Calculated properties

Q: What does r2SCAN give for CrThO4(IO3)2 (P212121)?
A: The stiffness matrix element C44 is 28.1 GPa, the stiffness matrix element C55 is 21.0 GPa and the stiffness matrix element C66 is 28.8 GPa.

Q: What does r2SCAN give for SrLa2Ga6 (P6/mmm)?
A: The bulk modulus B0 is 64 GPa.

Task: estimate the r2SCAN+U result for In2NpO6 (P42/mnm).
Answer: average Bader charge of In 2.04 e, average Bader charge of Np 2.89 e and average Bader charge of O -1.16 e

Q: What does r2SCAN+rVV10 give for NiPS4 (P-1)?
A: The band gap pressure coefficient is -107 meV/GPa, the calculated volume deformation potential of the band gap aV is 1.08 eV, the calculated change in the smallest direct energy gap per unit volumetric strain is 0.78 eV, the normalized volume derivative of the magnetic moment, (V/M)(dM/dV) is 0.37 and the inverse volume compressibility is 10.1 GPa.

Task: estimate the r2SCAN+U result for NiAuF6 (C2/c).
Answer: local magnetic moment on Ni 1.66 Bohr magnetons and local magnetic moment on Au -0.37 Bohr magnetons

Q: What does r2SCAN+rVV10 give for PbO (Cmce)?
A: The electron effective mass is 0.31 mₑ.

Task: estimate the HSE06 result for BiScMoO6 (P-31c).
Answer: calculated min. direct gap 2.26 eV, calculated fundamental gap including spin–orbit effects 1.54 eV and calculated smallest direct gap including spin–orbit coupling (SOC) 1.97 eV

Q: What does r2SCAN give for Zn3MnS4 (Pmn21)?
A: The Vzz(Mn) is 5.42 ×10²¹ V/m², the (Vxx − Vyy)/Vzz at the Mn site is 0.02, the magnitude of CQ(Mn) is 43.3 MHz and the highest nuclear quadrupole resonance frequency of manganese is 13.0 MHz.